According to r2SCAN+rVV10, a C atom (bonded to 3 C, and to W of the surface) of intact adsorbed Ru(EtCp)2 on uncovered (110) face of tungsten (surface coverage 0.88 nm⁻²) (remark: partly dissociated, with a bond stretched by over 18%) has a shortest C–C bond of 1.50 Å, an upper end of the C–C bond-length range of 1.54 Å, a C–W(surf) bond length of 2.20 Å and a vertical position with respect to the top non-H surface atom prior to adsorption of 2.2 Å. At the r2SCAN+rVV10 level, a C atom (bonded to 2 C and 2 Co) of intact adsorbed dicobalt hexacarbonyl tert-butylacetylene on bare Ru(0001) (coverage 0.63 per nm²) (remark: partly dissociated, with a bond stretched by over 18%) shows a shortest C–C bond of 1.43 Å, an upper end of the C–C bond-length range of 1.54 Å, a shortest C–Co bond length of 1.99 Å, a length of the longest carbon–cobalt bond of 2.01 Å and a vertical position with respect to the top non-H surface atom prior to adsorption of 2.8 Å. According to r2SCAN+rVV10, a C atom (in C14H17Ru; bonded to 2 C, and to 3 Ta of the surface) of reacted Ru(EtCp)2 (split into C14H17Ru (on Ta) and H (on Ta)) on bare Ta(110) (coverage 0.81 per nm²) (remark: other products may be lower) has a shortest C–C bond of 1.44 Å, an upper end of the C–C bond-length range of 1.51 Å, a minimum C–Ta bond distance to the substrate of 2.18 Å, a d_max(C–Ta_surf) of 2.40 Å and a vertical position with respect to the top non-H surface atom prior to adsorption of 1.5 Å.